Crystal; Symmetry; Method; Result
Cs2LaIO6; Fm-3m; hybrid DFT (HSE06); theoretical least direct gap 4.03 eV
RaAlSiH; P3m1; r2SCANh; "theoretical least direct gap 1.71 eV; density 5.21 g/cm³; energy above competing phases -57 meV/atom"
Ba2Be3O5; P-42_1m; the learned potential PET-MAD, at its own relaxed structure and not DFT's; "volume in a learned potential, at its own relaxed structure 13.93 Å³ per atom; formation energy in a learned potential, at its own relaxed structures -2.714 eV per atom; energy above rivals in a learned potential, at its own relaxed structures 211 meV per atom"
Cs2Pb2S3; I213; r2SCAN+rVV10; "density 4.52 g/cm³; energy above competing phases 45 meV/atom; cohesive energy 3.35 eV/atom"